trigonal Co2PdPt3 (space group P-3m1) was studied in DFT (r2SCAN), where its largest spin moment within a sphere equals 2.22 μB.
orthorhombic RbCeCoF6 (space group Imma) was studied in r²SCAN+U, where its largest spin moment within a sphere equals 2.63 μB, its mean spin splitting in the top 1 eV of filled states equals 0.001 eV, its mean spin splitting in the bottom 1 eV of empty states equals 0.003 eV and its best other order less best altermagnet equals 0.0 meV per magnetic atom.